Crystal	Symmetry	Functional	Occupation n_3d per Fe atom	DOS-weighted average of E − E<sub>F</sub> over occupied Fe 3d states [eV]	Occupation n_5d per Pt atom	DOS-weighted average of E − E<sub>F</sub> over occupied Pt 5d states [eV]	Occupation n_4d per Ag atom	DOS-weighted average of E − E<sub>F</sub> over occupied Ag 4d states [eV]
Fe2Pt8Ag	C2/m	DFT-r2SCAN	6.4	-3.97	9.0	-3.36	9.8	-4.54